DFT results

At the HSE06 level, an Au-for-Pd substitution in MgPtPd2 (P4/mmm) (sublattice concentration 1/16) shows a ΔE_sub of 0.09 eV.
At the r2SCAN level, Sc3FeGa3Sn2 (P-62m) shows a lattice constant a of 6.994 angstrom, a c-axis length of 4.069 angstrom, a ρ of 6.139 g/cc, a mean nearest-neighbour (NN) spacing of 2.614 angstrom and a shortest interatomic distance of 2.550 angstrom.
According to PBEsol, monoclinic WP2 has an electronic DOS in a window of about ±0.4 eV centered on the Fermi energy of 0.302 states/eV per atom.
At the HSE06 level, SrIr2Zn (R-3m) shows an electronic DOS in a window of about ±0.4 eV centered on the Fermi energy of 0.480 states/eV per atom.
According to PBEsol, the (11-20) surface of IrRh2Ni2Al5 (R3m) (4.2 Å slab) has a specific surface energy of 2.04 J/m2.
At the PBEsol level, a (001) slab of TiMoAl4 (~12 Å thick ({001} of the parent tetragonal lattice), outermost Ti replaced by Nb) shows an electronic DOS in a window of about ±0.2 eV centered on the Fermi energy of 0.715 states/eV per atom.
At the HSEsol level, a (11-20) slab of ScPdSi (ca. 11 Å thick, in the ordered crystal's own setting, outermost Pd sites occupied by Ni) shows an electronic DOS in a window of about ±0.2 eV centered on the Fermi energy of 0.348 states/eV per atom.
According to LDA, Zr3Co (Cmcm) has a theoretical energy band gap of 0.00 eV.
At the SevenNet-0 (machine-learned potential) level, Ni6Cu5Al (Immm) shows an isotropic shear modulus μ (Hill approximation) of 54.76 GPa, a Young's modulus E in the Hill approximation of 149.1 GPa, a VRH Poisson's ratio of 0.361, a longitudinal sound speed in the polycrystalline material of 5.448 km s⁻¹, a vt (polycrystal) of 2.539 km s⁻¹ and a ΘD (elastic) of 378.7 K.
At the r2SCAN level, the (001) surface of Cs2IrOCl5 (Cmcm) (17.3 Å slab) shows a specific surface energy of 0.11 J/m2.
At the PBEsol level, a Sn-for-Mo substitution (site 2 of 3) in W3Mo3Cr2N8 (P3m1) (dopant: Sn, 11.1%) (remark: doubtful) shows a lattice constant a of 2.811 angstrom, a c-axis length of 22.43 angstrom, an average distance from the dopant site to its 6 nearest neighbors of 2.366 angstrom and a change in average atomic volume of 1.675 %.
At the PBEsol level, Ta3Mo2Rh (P4/mmm) shows an electronic DOS in a window of about ±0.2 eV centered on the Fermi energy of 0.673 states/eV per atom, an isotropic shear modulus μ (Hill approximation) of 79.76 GPa, a Young's modulus E in the Hill approximation of 216.0 GPa, an elastic constant C11 of 385.8 GPa, an elastic constant C12 of 200.6 GPa and an elastic constant C13 of 160.9 GPa.